DFT results

Formula & Symmetry & Case & Method & Remark & Result \\
\hline
Co2FeAl & P4/mmm & - & r2SCAN + SOC & - & magnetic anisotropy constant 0.13 MJ/m³; magnetic anisotropy energy 0.013 meV per magnetic atom; magnetic anisotropy field 0.25 T; magnetic hardness parameter 0.31; bound on the energy product 213 kJ/m³ \\
Rb3IrF8 & P63mc & 193Ir Mössbauer spectrum & r²SCAN & - & quadrupole splitting (Ir) 6.64 mm/s; field gradient Vzz (Ir) 43.1 ×10²¹ V/m²; field gradient's asymmetry (Ir) 0.00 \\
La3AuAl3Ge2 & P-62m & 197Au Mössbauer spectroscopy & r²SCAN & - & quadrupole splitting (Au) -0.53 mm/s; field gradient Vzz (Au) -4.99 ×10²¹ V/m²; field gradient's asymmetry (Au) 0.00 \\
GaSb/InP1−xSbx (x = 0.6875) interface, (001) orientation, at the in-plane lattice constant of InP0.3125Sb0.6875 & - & - & HSE06 + SOC & - & electron barrier from the first layer into the second -0.124 eV; calculated second layer's gap 0.218 eV \\
HfGeTe & P4/nmm & mobile electrons & r2SCAN + SOC & The undoped crystal's own electrons and holes change the coefficient by 10 μV/K or more up to 10²¹ per cm³ at 300 K, up to 10²¹ at 600 K and up to 10²¹ at 900 K, and the second set's often at heavier doping and lower temperature too. Those values, of which some even have their sign reversed, hang on the overlap, and on giving electrons and holes the same relaxation time. r2SCAN can close a real gap. HSE06 gives these bands no gap & Seebeck coefficient at 900 K (doping 1e+18 per cm³) 4 μV/K; Seebeck coefficient at 900 K (doping 1e+19 per cm³) 4 μV/K; Seebeck coefficient at 900 K (doping 1e+20 per cm³) 4 μV/K; Seebeck coefficient at 900 K (doping 1e+21 per cm³) 6 μV/K \\
Ca2Pt4AuSi3 & P-4m2 & - & r²SCAN & - & quadrupole coupling size (Au) 12.4 MHz; highest NQR line (Au) 6.22 MHz \\
CaAuP & P63/mmc & electrons & HSE06 + SOC & - & Seebeck coefficient at 600 K (doping 1e+18 per cm³) -79 μV/K; Seebeck coefficient at 600 K (doping 1e+19 per cm³) -100 μV/K; Seebeck coefficient at 600 K (doping 1e+20 per cm³) -157 μV/K; Seebeck coefficient at 600 K (doping 1e+21 per cm³) -102 μV/K \\
Li3MoCl6 & P-31c & - & r2SCAN + SOC & - & orbital moments (spins along c, Cl) 0.002 μB; orbital moments (spins along [1 −1 0], Cl) 0.002 μB \\